First-principles data

With HSE06+BSE, we obtain for C$_{8}$H$_{26}$Ga$_{2}$N$_{4}$ (P-1, triclinic) a binding energy of the lowest direct exciton of 1.288 eV, an energy of the lowest bright exciton of 3.784 eV and a refractive index at 589 nm with excitons of 1.724. With HSEsol+SOC, we obtain for Mg3 Si2 Zn4 (P-62m, hexagonal) a calculated band gap of 0.00 eV. With r²SCAN+rVV10, we obtain for B1 C1 Co1 Sc1 (Pm, monoclinic) (Pm ordering, 33% unlike pairs) an energy relative to the Pmm2 order of -17.49 meV/atom. Calculations on Mo3 S7 Ta1 Te1 (P3m1, trigonal) ([11-20]–[1-100] shear strain: +2.25%) with r²SCAN+D3(BJ) yield a mean distance to the nearest neighbour of 2.437 Å, a shortest distance from Mo to its first shell of neighbours of 2.384 Å and a longest distance from Mo to its first shell of neighbours of 2.431 Å. Calculations on Cd3 S5 Se1 Zn3 (P1, triclinic) with GGA-PBEsol yield a volume of 22.4 Å³ per atom. Calculations on TlInB2O6 (R-3) (-3% biaxial strain in the (11-20) plane, other dimensions held) with PET-OMAD-S (machine-learned potential) yield an energy relative to the unstrained cell of 21.31 meV/atom and a mean in-plane stress, positive in tension of -11.12 GPa. With LAK, we obtain for Fe1 Pd5 (R32, rhombohedral) a magnetic moment of 0.82 μB per atom. With evGW@r²SCAN, we obtain for As1 F6 Rb1 Tl2 (Fm-3m, cubic) a calculated band gap of 5.10 eV.